Calculated properties

| compound | symmetry | functional | formation energy of a 5 nm nanoparticle from MLIP-relaxed slabs (no DFT relaxation) [eV atom⁻¹] |
|---|---|---|---|
| cubic gadolinium orthovanadate | Ia-3d, no. 230 | r²SCAN, with faces that a learned potential relaxed and DFT didn't | -2.994 |
| RbCuTe | P4/nmm | r²SCAN+rVV10, with faces that a learned potential relaxed and DFT didn't | -0.537 |